First-principles data

CoAgCu (P21/m), (010) surface, 5.4 Å film by EAM (force field) -> γ<sub>surf</sub> 1.44 J/m2
GaAl4Sb5 (Imm2), (100) surface, 8.7 Å film by LDA -> ionization potential (IP) 5.01 eV
KBe2BO3F2 (R32), neutral Li interstitial, 36-atom cell, from the pure elements by r2SCAN+rVV10 (remark: doubtful: it includes the strain energy of another functional's geometry) -> formation energy E<sub>f</sub> 1.67 eV
NaIO<sub>2</sub>F<sub>2</sub> (Cmcm), mercury substitutional on sodium (Hg<sub>Na</sub>), 1-in-4 replacement by PBEsol -> energy of substitution 4.64 eV
(100)-oriented SrCaTi<sub>2</sub>O<sub>6</sub> surface (I-42m), 10.8 Å slab by PBEsol -> conduction band minimum below the vacuum level 3.68 eV
GaScO<sub>3</sub> (Cm) by r2SCAN+rVV10 -> V/N 11.6 Å³/atom
(010)-oriented HgP<sub>4</sub> surface (P2<sub>1</sub>/c), 13.0 Å slab by PBEsol -> γ<sub>surf</sub> 0.65 J/m2
SnGeBi<sub>4</sub>Te<sub>8</sub> (C2/m), 2D form, thickness 1 layer by PBE0@PBE -> ionization potential (IP) 5.46 eV